Calculated properties

a free-standing (001) film of 6 cation layers cut from polar orthorhombic (Pca21) HfO2 (polar axis c, 1×2 cell, with 2 × (OH⁻ added on the positive face and H⁺ added on the negative face), doped with 1 Al for Hf and 1 F for O per 52 Å² cell, dopants in the outermost cation layer at the polarization's negative face) was studied in r2SCAN+rVV10 (remark: this method missed its lab check; includes a rearrangement of a face with the dopants in the middle), where its dopant site energy relative to the mid-film position (negative = more stable) equals -1.308 eV per Al.